{"formula": "cubic F6NaP", "sg": "Fm-3m, No. 225", "case": "(001) biaxial strain, ε = +3%", "xc": "r²SCAN", "remark": "doubtful", "strain energy [meV per atom]": 3.747}